Calculated properties

HSE06+D3 predicts that O1-NiO2 has a mean electron effective mass of 0.85 electron masses.